Compound  Space group  System  Theory  Result  expt.
SiGe  Pmna  -3% biaxial strain in the (001) plane  Tersoff (force field)  E_strain 18.57 meV atom⁻¹; mean in-plane stress (negative in compression) -4.759 GPa  -
chalcopyrite CdSnP2  I-42d  -  B3PW91  computed energy gap 1.55 eV  band gap 1.17 eV (chalcopyrite, 298 K, direct)